Calculated properties

Compound  Space group  Theory  Density of states effective mass for electrons [m₀]  Conduction-band effective DOS at 300 K [cm^-3]  gap to the next-higher conduction band [eV]  Hole effective mass m_h* [m₀]  DOS effective mass m*_DOS (holes) [m₀]  Effective density of states in the valence band at 300 K [cm^-3]
Na2Sc2TiSe6  C2/m  r²SCAN  3.3  1.5e+20  0.05  0.46  1.1  2.8e+19